Calculated properties

Compound; Space group; Functional; Remark; Result
triclinic V3W(PO4)6; P1; r2SCAN+U and HSE06; signs depend on the cell's orientation; "piezoelectric constant d21 -0.8 pC/N; piezoelectric constant d22 -0.1 pC/N; piezoelectric constant d23 2.0 pC/N; piezoelectric constant d24 -5.8 pC/N; piezoelectric constant d25 5.9 pC/N; piezoelectric constant d26 -0.7 pC/N"
triclinic TeSe3O; P1; r2SCAN+rVV10 and r2SCAN; signs depend on the cell's orientation; "piezoelectric constant d31 -5.9 pC/N; piezoelectric constant d32 2.0 pC/N; piezoelectric constant d33 8.8 pC/N; piezoelectric constant d34 20.6 pC/N; piezoelectric constant d35 -4.0 pC/N; piezoelectric constant d36 -3.1 pC/N"